First-principles data

amorphous InGaZnO4 (cooled at 270 K/ps), In atom (bonded to 4 O; to 5 O without the defect; 2.51 Å from the defect) at an O vacancy (charge 0; the missing O was bonded to 1 In, 2 Ga and 1 Zn; nearest metals Ga at 1.5 Å, Zn at 1.7 Å, Ga at 2.4 Å, In at 2.5 Å and In at 3.5 Å) by DFT (r2SCAN) (remark: not checked against measurements; a learned potential made the glass; with the core hole its sign may differ) => initial-state contribution to the In 1s binding energy shift from the average over In atoms in the defect-free film 0.27 eV, initial-state contribution to the In 1s binding energy shift, referenced to the same atom with no defect present 0.19 eV
amorphous oxide with a metal composition of In:Ga:Zn = 3:1:2, In atom (bonded to 5 O; 3.70 Å from the defect) at an O vacancy (charge 0; the missing O was bonded to 2 In and 1 Ga; nearest metals In at 1.7 Å, In at 1.9 Å, Ga at 2.3 Å, In at 3.3 Å and In at 3.7 Å) by DFT (r2SCAN) (remark: not checked against measurements; a learned potential made the glass; it may ionize in a larger cell; with the core hole its sign may differ) => initial-state contribution to the In 1s binding energy shift from the average over In atoms in the defect-free film -0.06 eV, initial-state contribution to the In 1s binding energy shift, referenced to the same atom with no defect present -0.04 eV
non-crystalline In-Ga oxide of metal composition In:Ga = 1:1, In atom (with a share of the trapped electrons; neighbours O at 2.14, 2.16, 2.30, 2.31 and 2.38 Å; nearest metal In at 3.02 Å; 3.11 Å from the defect) at interstitial H (charge -1; as a hydroxyl; nearest metals Ga at 2.4 Å, Ga at 2.4 Å, Ga at 2.6 Å, In at 2.9 Å and In at 3.1 Å) by DFT (r2SCAN) (remark: not checked against measurements; a learned potential made the glass; it may ionize in a larger cell; metals trap two of the electrons, and in HSE06 such forms are almost never as stable as charge +1; includes a lasting rearrangement of the glass; without the cell's charged background, about 0.2 eV higher per unit of positive charge; with the core hole its sign may differ) => initial-state contribution to the In 1s binding energy shift from the average over In atoms in the defect-free film 0.54 eV, initial-state contribution to the In 1s binding energy shift, referenced to the same atom with no defect present 0.29 eV
amorphous In-Ga oxide (In:Ga = 3:1), In atom (with a share of the trapped electrons; neighbours O at 2.14, 2.18, 2.23 and 2.35 Å; nearest metal Ga at 2.70 Å; 3.79 Å from the defect) at an O vacancy holding one H (charge -1; as H on metal; the missing O was bonded to 1 In and 2 Ga; nearest metals Ga at 1.8 Å, In at 2.0 Å, Ga at 2.7 Å, Ga at 3.0 Å and Ga at 3.5 Å) by DFT (r2SCAN) (remark: not checked against measurements; a learned potential made the glass; it may ionize in a larger cell; metals trap two of the electrons, and in HSE06 such forms are almost never as stable as charge +1; without the cell's charged background, about 0.2 eV higher per unit of positive charge; with the core hole its sign may differ) => initial-state contribution to the In 1s binding energy shift from the average over In atoms in the defect-free film 0.08 eV, initial-state contribution to the In 1s binding energy shift, referenced to the same atom with no defect present 0.00 eV
amorphous oxide with a metal composition of In:Ga:Zn = 2:1:2, In atom (bonded to 5 O; 3.54 Å from the defect) at an O vacancy holding two H (charge +2; as one H on metal and a hydroxyl; the missing O was bonded to 1 In, 1 Ga and 2 Zn; nearest metals Zn at 1.8 Å, Zn at 2.0 Å, Ga at 2.2 Å, In at 2.9 Å and Zn at 3.3 Å) by DFT (r2SCAN) (remark: not checked against measurements; a learned potential made the glass; without the cell's charged background, about 0.2 eV higher per unit of positive charge; with the core hole its sign may differ) => initial-state contribution to the In 1s binding energy shift from the average over In atoms in the defect-free film 0.34 eV, initial-state contribution to the In 1s binding energy shift, referenced to the same atom with no defect present 0.14 eV
amorphous In-Ga oxide (In:Ga = 2:1), In atom (bonded to 6 O; 3.95 Å from the defect) at an O vacancy holding one H (charge -1; as H on metal; the missing O was bonded to 2 In and 1 Ga; nearest metals In at 1.4 Å, In at 1.9 Å, Ga at 2.2 Å, In at 3.4 Å and In at 3.4 Å) by DFT (r2SCAN) (remark: not checked against measurements; a learned potential made the glass; metals trap two of the electrons, and in HSE06 such forms are almost never as stable as charge +1; without the cell's charged background, about 0.2 eV higher per unit of positive charge; with the core hole its sign may differ) => initial-state contribution to the In 1s binding energy shift from the average over In atoms in the defect-free film -0.43 eV, initial-state contribution to the In 1s binding energy shift, referenced to the same atom with no defect present -0.04 eV
amorphous oxide with a metal composition of In:Ga:Zn = 2:1:1, In atom (bonded to 6 O; 3.38 Å from the defect) at interstitial H (charge -1; as H on metal; nearest metals Zn at 1.6 Å, In at 1.8 Å, In at 3.2 Å, In at 3.4 Å and Ga at 3.5 Å) by DFT (r2SCAN) (remark: not checked against measurements; a learned potential made the glass; usually not the lowest form at this charge; includes a lasting rearrangement of the glass; without the cell's charged background, about 0.2 eV higher per unit of positive charge; with the core hole its sign may differ) => initial-state contribution to the In 1s binding energy shift from the average over In atoms in the defect-free film -0.09 eV, initial-state contribution to the In 1s binding energy shift, referenced to the same atom with no defect present -0.01 eV
amorphous oxide with a metal composition of In:Ga:Zn = 10:1:1, In atom (bonded to 5 O; 2.97 Å from the defect) at an O vacancy holding two H (charge 0; as two H on metals; the missing O was bonded to 4 In; nearest metals In at 2.1 Å, In at 2.2 Å, In at 2.3 Å, In at 2.3 Å and In at 3.4 Å) by DFT (r2SCAN) (remark: not checked against measurements; a learned potential made the glass; with the core hole its sign may differ) => initial-state contribution to the In 1s binding energy shift from the average over In atoms in the defect-free film 0.23 eV, initial-state contribution to the In 1s binding energy shift, referenced to the same atom with no defect present -0.08 eV
amorphous oxide with a metal composition of In:Ga:Zn = 4:2:3, In atom (bonded to 5 O; 3.12 Å from the defect) at interstitial H (charge +1; as a hydroxyl; nearest metals Zn at 2.3 Å, In at 2.4 Å, Ga at 2.5 Å, Zn at 2.7 Å and In at 3.0 Å) by DFT (r2SCAN) (remark: not checked against measurements; a learned potential made the glass; includes a lasting rearrangement of the glass; without the cell's charged background, about 0.2 eV higher per unit of positive charge; with the core hole its sign may differ) => initial-state contribution to the In 1s binding energy shift from the average over In atoms in the defect-free film -0.16 eV, initial-state contribution to the In 1s binding energy shift, referenced to the same atom with no defect present -0.05 eV
amorphous oxide with a metal composition of In:Ga:Zn = 4:1:1, In atom (bonded to 5 O; 3.89 Å from the defect) at an O vacancy (charge 0; the missing O was bonded to 1 In, 1 Ga and 2 Zn; nearest metals Ga at 1.6 Å, In at 1.7 Å, Zn at 2.4 Å, Zn at 2.5 Å and Zn at 3.5 Å) by DFT (r2SCAN) (remark: not checked against measurements; a learned potential made the glass; with the core hole its sign may differ) => initial-state contribution to the In 1s binding energy shift from the average over In atoms in the defect-free film -0.07 eV, initial-state contribution to the In 1s binding energy shift, referenced to the same atom with no defect present 0.09 eV
amorphous In-Zn oxide (In:Zn = 5:1), In atom (bonded to 5 O; 3.98 Å from the defect) at interstitial H (charge -1; as H on metal; nearest metals In at 1.9 Å, In at 1.9 Å, Zn at 2.8 Å, Zn at 2.9 Å and In at 3.1 Å) by DFT (r2SCAN) (remark: not checked against measurements; a learned potential made the glass; usually not the lowest form at this charge; includes a lasting rearrangement of the glass; without the cell's charged background, about 0.2 eV higher per unit of positive charge; with the core hole its sign may differ) => initial-state contribution to the In 1s binding energy shift from the average over In atoms in the defect-free film -0.29 eV, initial-state contribution to the In 1s binding energy shift, referenced to the same atom with no defect present 0.06 eV
In2O3 (amorphous), In atom (bonded to 5 O; 3.16 Å from the defect) at an O vacancy holding two H (charge 0; as two H on metals; the missing O was bonded to 4 In; nearest metals In at 2.1 Å, In at 2.4 Å, In at 2.7 Å, In at 2.8 Å and In at 3.5 Å) by DFT (r2SCAN) (remark: not checked against measurements; a learned potential made the glass; includes a lasting rearrangement of the glass; with the core hole its sign may differ) => initial-state contribution to the In 1s binding energy shift from the average over In atoms in the defect-free film 0.19 eV, initial-state contribution to the In 1s binding energy shift, referenced to the same atom with no defect present 0.17 eV
non-crystalline In-Zn oxide of metal composition In:Zn = 1:1, In atom (bonded to 5 O; 2.85 Å from the defect) at interstitial H (charge +1; as a hydroxyl; nearest metals Zn at 2.3 Å, Zn at 2.5 Å, In at 2.7 Å, Zn at 2.7 Å and In at 2.9 Å) by DFT (r2SCAN) (remark: not checked against measurements; a learned potential made the glass; includes a lasting rearrangement of the glass; without the cell's charged background, about 0.2 eV higher per unit of positive charge; with the core hole its sign may differ) => initial-state contribution to the In 1s binding energy shift from the average over In atoms in the defect-free film 0.24 eV, initial-state contribution to the In 1s binding energy shift, referenced to the same atom with no defect present 0.13 eV
amorphous oxide with a metal composition of In:Ga:Zn = 1:1:2, In atom (bonded to 5 O; 2.65 Å from the defect) at interstitial H (charge +1; as a hydroxyl; nearest metals In at 2.5 Å, In at 2.6 Å, Zn at 2.7 Å, In at 2.8 Å and Zn at 2.8 Å) by DFT (r2SCAN) (remark: not checked against measurements; a learned potential made the glass; without the cell's charged background, about 0.2 eV higher per unit of positive charge; with the core hole its sign may differ) => initial-state contribution to the In 1s binding energy shift from the average over In atoms in the defect-free film 0.16 eV, initial-state contribution to the In 1s binding energy shift, referenced to the same atom with no defect present 0.09 eV
amorphous oxide with a metal composition of In:Ga:Zn = 5:1:3, In atom (neighbours O at 2.11, 2.13, 2.15, 2.29, 2.31 and 2.36 Å; nearest metal Ga at 3.02 Å; 2.77 Å from the defect) at interstitial H (charge +1; as a hydroxyl; nearest metals Zn at 2.4 Å, In at 2.7 Å, Ga at 2.8 Å, In at 2.8 Å and Zn at 3.0 Å) by DFT (r2SCAN) (remark: not checked against measurements; a learned potential made the glass; without the cell's charged background, about 0.2 eV higher per unit of positive charge; with the core hole its sign may differ) => initial-state contribution to the In 1s binding energy shift from the average over In atoms in the defect-free film 0.14 eV, initial-state contribution to the In 1s binding energy shift, referenced to the same atom with no defect present 0.33 eV
non-crystalline In-Zn oxide of metal composition In:Zn = 2:1, In atom (bonded to 6 O; 3.42 Å from the defect) at an O vacancy holding one H (charge -1; as H on metal; the missing O was bonded to 3 In and 1 Zn; nearest metals In at 1.8 Å, In at 2.0 Å, Zn at 2.1 Å, In at 3.2 Å and In at 3.4 Å) by DFT (r2SCAN) (remark: not checked against measurements; a learned potential made the glass; it may ionize in a larger cell; metals trap two of the electrons, and in HSE06 such forms are almost never as stable as charge +1; includes a lasting rearrangement of the glass; without the cell's charged background, about 0.2 eV higher per unit of positive charge; with the core hole its sign may differ) => initial-state contribution to the In 1s binding energy shift from the average over In atoms in the defect-free film -0.01 eV, initial-state contribution to the In 1s binding energy shift, referenced to the same atom with no defect present -0.05 eV
amorphous oxide with a metal composition of In:Ga:Zn = 1:2:1, In atom (bonded to 5 O; to 6 O without the defect; 3.71 Å from the defect) at an O vacancy holding one H (charge +1; as H on metal; the missing O was bonded to 3 In and 1 Ga; nearest metals In at 1.9 Å, In at 2.5 Å, In at 2.6 Å, Ga at 2.7 Å and Zn at 3.0 Å) by DFT (r2SCAN) (remark: not checked against measurements; a learned potential made the glass; includes a lasting rearrangement of the glass; without the cell's charged background, about 0.2 eV higher per unit of positive charge; with the core hole its sign may differ) => initial-state contribution to the In 1s binding energy shift from the average over In atoms in the defect-free film 0.19 eV, initial-state contribution to the In 1s binding energy shift, referenced to the same atom with no defect present -0.10 eV